V2MgO5 (space group Cmcm), Cd_V center, doped with 25% cadmium by PBEsol+U => cell spin magnetic moment 1 Bohr magnetons, largest on-site spin moment 0.558 Bohr magnetons
AlV7 (space group R-3m), Ge_Al center, 1 out of 4 by DFT-r2SCAN => lattice constant a 8.494 Å, c 10.35 Å, ⟨d⟩ from the doped site to its 14 NNs 2.795 Å, change in average atomic volume -0.259 %
SnAgSc (space group P-6m2), (11-20) surface plane, 7.0-Å-thick slab by DFT-PBEsol => surface energy σ 1.20 J m⁻²
In2Cd2O5 (space group R3m) by MACE-MPA-0 (machine-learned potential) => atomic volume 15.3 Å³/atom
SrCsBr3 (space group R-3) by DFT-r2SCAN => atomic volume 45.1 Å³/atom
Ti4HfN4 (space group I4/m) by DFT-HSE06 (remark: doubtful: it includes the strain energy of another functional's geometry) => enthalpy of formation -1.68 eV/atom
AuRhO2 (space group P63/mmc) by DFT-r2SCAN => calculated minimum vertical band gap 1.482 eV
HfCuTlS3 (space group Cmcm), (110) surface plane, 3.5-Å-thick slab by DFT-r2SCAN => surface energy σ 0.86 J m⁻²